compound & system & theory & remark & electron injection barrier shift (positive = EWF increase) [eV] \\
\hline
Al substituting for Ti in a stack of amorphous ZrO$_{2}$ sandwiched between TiN(001) electrodes, with 5.2 nm⁻² of excess O & outermost electrode layer at interface 1, site coordinated by 5 N + 1 O, 8.6×10¹³ cm⁻² & DFT (PBEsol) & one site in one model; another form of the defect shifts it differently; only its sign was checked against measurements & 0.04 \\
Hf on Mo's site in a stack of monoclinic HfO2(010) between Mo(110) electrodes with 5.6 more O per nm² & in the electrode's outer plane at interface 1, at a site bonded to 9 Mo + 2 O, 9.4×10¹³ per cm² & hybrid DFT (HSE06) & one site in one model; only its sign was checked against measurements & 0.00 \\